LaW2Si2C [P4/mmm, no. 123]
functional: GGA-PBEsol
calculated band gap: 0.0 eV

Ti3FeRh2 [P4/mmm]
functional: MS-B86bl
calculated band gap: 0.0 eV